{"formula": "Ru₂VSi", "sg": "Fm-3m", "case": "(110) surface plane, slab: large", "xc": "DFT-r2SCAN", "adsorption energy of H by r2SCAN [eV]": -0.68, "adsorption energy of CO by r2SCAN [eV]": -2.035, "adsorption energy of H less that of CO by r2SCAN [eV]": 1.36}
{"formula": "nickel", "case": "(111) surface plane, slab: large", "xc": "DFT-r2SCAN", "adsorption energy of H by r2SCAN [eV]": -0.507, "adsorption energy of CO by r2SCAN [eV]": -1.76, "adsorption energy of H less that of CO by r2SCAN [eV]": 1.26}
{"formula": "ZrCoGa₂", "sg": "I4mm", "case": "(110) surface plane", "xc": "DFT-r2SCAN", "adsorption energy of H by r2SCAN [eV]": -0.80, "adsorption energy of N by r2SCAN [eV]": -0.78, "adsorption energy of H less that of N by r2SCAN [eV]": -0.02}
{"formula": "Zr3GaC", "sg": "Cmcm", "xc": "DFT-r2SCAN", "remark": "−1.23 eV and −1.32 eV on other faces", "adsorption energy of H by r2SCAN [eV]": -0.79}
{"formula": "Pt₃Ge", "sg": "I4/mcm", "case": "(101) surface plane", "xc": "DFT-r2SCAN", "adsorption energy of H by r2SCAN [eV]": -0.61, "adsorption energy of O by r2SCAN [eV]": 1.24, "adsorption energy of H less that of O by r2SCAN [eV]": -1.86}
{"formula": "ZrTa₂Al₄", "sg": "I4/mmm", "xc": "DFT-r2SCAN", "adsorption energy of H by r2SCAN [eV]": -0.74, "adsorption energy of OH by r2SCAN [eV]": -1.762, "adsorption energy of H less that of OH by r2SCAN [eV]": 1.02}
{"formula": "brownmillerite Ca₂MnGaO₅", "sg": "Ima2", "case": "(010) surface plane", "xc": "DFT-r2SCAN", "adsorption energy of H by r2SCAN [eV]": -1.09, "adsorption energy of CH3 by r2SCAN [eV]": 0.26, "adsorption energy of H less that of CH3 by r2SCAN [eV]": -1.34}
{"formula": "ScZr₄Te₂Se₆", "sg": "C2/m", "case": "(001) surface plane", "xc": "DFT-r2SCAN", "adsorption energy of H by r2SCAN [eV]": -0.19, "adsorption energy of N by r2SCAN [eV]": -0.29, "adsorption energy of H less that of N by r2SCAN [eV]": 0.102}
{"formula": "Cu2NiMn3O8", "sg": "R-3m", "case": "(0001) surface", "xc": "DFT-r2SCAN", "adsorption energy of H by r2SCAN [eV]": -0.33, "adsorption energy of CH3 by r2SCAN [eV]": 0.32, "adsorption energy of H less that of CH3 by r2SCAN [eV]": -0.64}
{"formula": "GdMoC2", "sg": "Pnma", "case": "(101) surface", "xc": "DFT-r2SCAN", "adsorption energy of H by r2SCAN [eV]": -0.88, "adsorption energy of OH by r2SCAN [eV]": -2.44, "adsorption energy of H less that of OH by r2SCAN [eV]": 1.56}
{"formula": "SrPd₄Si₄", "sg": "I4/m", "xc": "DFT-r2SCAN", "remark": "+0.07 eV on another face", "adsorption energy of H by r2SCAN [eV]": -0.58}
{"formula": "Bi₂ZnO₄", "sg": "P4/ncc", "case": "(001) surface plane", "xc": "DFT-r2SCAN", "adsorption energy of H by r2SCAN [eV]": 0.44, "adsorption energy of Cl by r2SCAN [eV]": 0.03, "adsorption energy of H less that of Cl by r2SCAN [eV]": 0.42}